Simulation summary

| crystal | symmetry | theory | remark | result |
|---|---|---|---|---|
| La2SnSe | I41/amd | a search for surface states (r²SCAN+rVV10, from the crystal's gap and with no slab) | with no slab calculated | theoretical band gap of the surface at the semilocal level 0.00 eV |
| zinc-blende gallium arsenide | F-43m, cubic | derived from r²SCAN, and from the RPA on the lowest face (on RPBE's orbitals, with r²SCAN's relaxation) | - | Griffith critical stress intensity factor from the random-phase approximation 0.45 MPa √m |